Calculated properties

We ran r2SCAN+rVV10 on C$_{7}$H$_{14}$Ag$_{2}$N$_{4}$S$_{2}$ in P$\bar{1}$ and found that its conduction-band mass along the layers is 7.0 m₀, its electron DOS effective mass is 4.5 m₀, its effective density of states at the conduction band edge at 300 K is 2.4e+20 cm⁻³, its ΔE to next CB is 0.53 eV, its m$_{h}$ is 4.6 m₀ and its hole effective mass parallel to the layers is 3.3 m₀.
When YRhGe$_{3}$ in Pmn2$_{1}$ is calculated with r2SCAN meta-GGA, the Y 4d PDOS at E$_{F}$ (states/eV/Y atom) is 0.26, the Rh 4d PDOS at E$_{F}$ (states/eV/Rh atom) is 0.23, the Ge 4s PDOS at E$_{F}$ (states/eV/Ge atom) is 0.028 and the Ge 4p PDOS at E$_{F}$ (states/eV/Ge atom) is 0.20.
When YMgCrS$_{4}$ in Imma is calculated with r2SCAN meta-GGA, the electron effective mass along the a axis is 0.68 m₀, the electron effective mass along b is 0.85 m₀ and the electron effective mass along the c axis is 2.3 m₀.
When CoRuF$_{5}$ in C2/c is calculated with HSE06 hybrid DFT, the maximum absolute local magnetic moment on Co (atomic-sphere integration) is 2.62 Bohr magnetons and the maximum absolute local magnetic moment on Ru (atomic-sphere integration) is 0.66 Bohr magnetons.
When HfRu$_{3}$Ga$_{2}$ in P$\bar{3}$m1 is calculated with r2SCAN meta-GGA, the electronic density of states N(E$_{F}$) with SO coupling is 0.59 per eV per atom.
When Y5Rh4Zn in P4/mmm is calculated with r2SCAN meta-GGA, the Y 4d PDOS at E$_{F}$ (states/eV/Y atom) is 0.43, the Rh 4d PDOS at E$_{F}$ (states/eV/Rh atom) is 0.36 and the Zn 3d PDOS at E$_{F}$ (states/eV/Zn atom) is 0.011.
We ran r2SCAN+rVV10 on RbCdGeP2 in P-1 and found that its n(Ge 4p) per atom summed over filled states is 2.5, its n(P 3p) per atom summed over filled states is 4.1 and its VBM-referenced center of mass of the occupied P 3p partial DOS is -2.17 eV.
When Cs$_{3}$Sc$_{3}$NpS$_{8}$ in R$\bar{3}$m is calculated with r2SCAN+rVV10, the nearest-neighbour bond length d(Sc–S) is 2.61 Å, the nearest-neighbour bond length d(Np–S) is 2.69 Å and the nearest-neighbour bond length d(Cs–S) is 3.44 Å.
We ran r2SCAN meta-GGA on La$_{2}$MgRh$_{3}$P$_{4}$ in P$\bar{4}$m2 and found that its Re(ε) at 633 nm is 2.5 and its absorptive part ε$_{2}$ of the complex permittivity for 633 nm light is 11.
We ran r2SCAN meta-GGA on Mg2HfTa3N6 in C2/m and found that its imaginary part of the interband dielectric function at 0.5 eV is 8.0, its imaginary part of the interband dielectric function at 0.75 eV is 21, its imaginary part of the interband dielectric function at 1 eV is 30, its imaginary part of the interband dielectric function at 1.25 eV is 22, its imaginary part of the interband dielectric function at 1.5 eV is 21 and its imaginary part of the interband dielectric function at 2 eV is 11.
We ran r2SCAN+U on MgMn$_{2}$O$_{4}$ in Cc and found that its stiffness matrix element C$_{44}$ is 49.7 GPa, its stiffness matrix element C$_{55}$ is 58.1 GPa, its stiffness matrix element C$_{66}$ is 75.9 GPa, its stiffness matrix element C$_{15}$ is 20.7 GPa, its stiffness matrix element C$_{25}$ is -25.9 GPa and its stiffness matrix element C$_{35}$ is 1.4 GPa.
We ran r2SCAN shifted to the HSE06 gap+SOC on WMo$_{3}$Te$_{2}$Se$_{6}$ in P$\bar{6}$m2 and found that its long-wavelength refractive index is 3.74, its electronic dielectric constant is 14.0, its index of refraction n for 589 nm light is 4.35, its long-wavelength birefringence is 0.792, its optical birefringence at 589 nm is 1.105 and its photon energy at which the direct absorption coefficient reaches 1 μm⁻¹ is 1.23 eV.
When K$_{3}$RhF$_{6}$ in C2/m is calculated with r2SCAN meta-GGA, the CBM effective mass is 7.20 m₀.
We ran r2SCAN meta-GGA on MgPdPtGa in F$\bar{4}$3m and found that its n(Ga 4p) per atom summed over filled states is 2.6 and its E$_{F}$-referenced center of mass of the occupied Ga 4p partial DOS is -4.05 eV.
We ran r2SCAN meta-GGA on K2LiMnH6 in P-3m1 and found that its μ_0M_s is 0.17 T.
We ran r2SCAN+rVV10 on NiTiTe2 in Cmce and found that its L* is 71, its a* is 2, its CIELAB b* (+ yellow, − blue) is 0.00 and its chroma in the CIE L*a*b* colour space is 2.
When Na$_{3}$Mg$_{2}$SbS$_{6}$ in C2/m is calculated with r2SCAN meta-GGA, the K/μ is 1.46, the longitudinal wave speed c$_{L}$ is 5.65 km/s, the v$_{t}$ is 3.38 km/s, the average elastic wave velocity v$_{m}$ is 3.74 km/s, the Debye temperature θ$_{D}$ is 409 K and the minimum lattice thermal conductivity κ$_{min}$ is 0.93 W/(m·K).
We ran r2SCAN+rVV10 on LaPrBr5 in P21/m and found that its nearest-neighbour bond length d(Pr–Br) is 2.99 Å and its nearest-neighbour bond length d(La–Br) is 3.04 Å.
When NbMoGe in Pnma is calculated with r2SCAN meta-GGA, the n(Ge 4p) per atom summed over filled states is 2.8 and the E$_{F}$-referenced center of mass of the occupied Ge 4p partial DOS is -4.11 eV.
When Sr2Ca8Mg in C2/m is calculated with r2SCAN meta-GGA, the unscreened plasma frequency is 2.40 eV, the v$_{F}$,rms is 3.42 ×10⁵ m/s, the electrical resistivity times electron MFP is 32.3 ×10⁻¹⁶ Ω m², the ħω_p,min is 2.18 eV, the ħω_p (max) is 2.54 eV and the resistivity–mean free path product along the best axis is 29.8 ×10⁻¹⁶ Ω m².
We ran r2SCAN meta-GGA on Ba3MgIrO6 in R-3c and found that its opposite-spin valence band edge below the VBM is 0.21 eV and its onset of opposite-spin states above the bottom of the conduction band is 2.68 eV.
We ran r2SCAN meta-GGA on Ag2Au6In in C2/m and found that its unscreened plasma frequency is 7.23 eV, its v$_{F}$,rms is 11.6 ×10⁵ m/s, its electrical resistivity times electron MFP is 11.4 ×10⁻¹⁶ Ω m², its ħω_p,min is 6.55 eV, its ħω_p (max) is 7.75 eV and its resistivity–mean free path product along the best axis is 10.0 ×10⁻¹⁶ Ω m².
We ran r2SCAN meta-GGA on YMg$_{4}$In$_{2}$ in P4$_{2}$/mnm and found that its V$_{zz}$ at the In nucleus is 7.43 ×10²¹ V/m², its electric field gradient asymmetry η at the indium nucleus is 0.61, its absolute value of the nuclear quadrupole coupling constant of indium is 139 MHz and its frequency of the uppermost In NQR line is 22.4 MHz.
We ran r2SCAN meta-GGA on Ag3GaAl3 in P63/m and found that its unscreened plasma frequency is 5.64 eV, its v$_{F}$,rms is 7.42 ×10⁵ m/s, its electrical resistivity times electron MFP is 12.5 ×10⁻¹⁶ Ω m², its ħω_p,min is 4.94 eV, its ħω_p (max) is 6.84 eV and its resistivity–mean free path product along the best axis is 9.37 ×10⁻¹⁶ Ω m².